First-principles data

## Sn6Ge5Si5 (P3m1)
PET-OMat-S+D3(BJ) (machine-learned potential) results
average volume per atom: 26 Å³/atom

## TaWS₂Se₂ (#6)
HSE06+D3(BJ) results
DOS within ~0.4 eV of EF: 0.228 states/eV per atom

## Pb₂TiO₄ (#139), under 12 GPa
r²SCAN results
average volume per atom: 13 Å³/atom

## Cr₄AgHgSe₈ (#216), parallel spins
DFT-LDA results
magnetic moment per atom: 0.8 μB/atom

## C₄Br₄S₃ (#2), -0.75% equibiaxial strain in (010)
rVV10 results
average volume per atom: 22 Å³/atom

## HfSnTe₄ (#164), under 4 GPa
DFT-LDA results
computed VBM–CBM gap: 0.0 eV

## MnS₂ (#42)
PBEsol+DMFT results
max. long-lived d moment (PM state): 2.801 Bohr magnetons
maximum equal-time d-shell moment: 3.127 Bohr magnetons

## WMoCo (#44)
HSE results
remark: without LO-TO splitting
maximum zone-center phonon frequency (no LO-TO splitting): 238 cm^-1

## MnCoB₂ (#26), under 6 GPa
PBEsol+SOC results
computed VBM–CBM gap: 0.0 eV

## MgLa₂TaO₆ (#148), -3% equibiaxial strain in (112̄0)
r2SCAN-L results
DOS within ~0.2 eV of EF: 0.381 states/eV per atom

## NiAu (#166), in the PdAu lattice
GGA-PBEsol results
DOS within ~0.2 eV of EF: 1.482 states/eV per atom
average Fermi velocity: 2.666 10⁵ m/s
spin polarisation in the vicinity of the Fermi level: -72.57 %
highest spin moment of any atom: 0.595 Bohr magnetons

## HgGa4As4S (R3m), -1.2% biaxial strain in the (10-10) plane
HSE results
lattice parameter c: 49.24 angstrom
crystallographic density Dx: 5.855 g/cm3
mean nearest-neighbour (NN) spacing: 2.420 angstrom
shortest Hg nearest-neighbour distance: 2.536 angstrom
maximum first-shell bond length around mercury: 2.591 angstrom
ε⊥ (normal to the (101̄0) plane): 0.782 %

## B₆NP₅ (#25), (001) biaxial strain, ε∥ = +3%, ε⊥ = 0
HSE results
mean nearest-neighbour (NN) spacing: 1.862 angstrom
shortest B nearest-neighbour distance: 1.618 angstrom
maximum first-shell bond length around boron: 2.005 angstrom

## V₃Cr₄ (#148), under 7.5 GPa
GGA-PBEsol results
DOS within ~0.4 eV of EF: 0.808 states/eV per atom

## Sr₂Ti₂Sb₂OF₂ (#139), +1.5% equibiaxial strain in (001)
r²SCAN results
wavenumber of the lowest-lying optical phonon at the Brillouin zone centre (negative if imaginary): 75.68 cm^-1

## Al₆N₃As₂Bi (#8)
PET-MAD-S 1.6 (machine-learned potential) results
arithmetic mean of the Voigt and Reuss shear moduli: 37.89 GPa
VRH Young's modulus: 98.88 GPa
Poisson's ratio νH in the Hill approximation: 0.305
polycrystalline longitudinal sound velocity: 5.472 km/s
polycrystalline transverse sound velocity: 2.900 km/s
Debye temperature from elastic constants: 373.2 K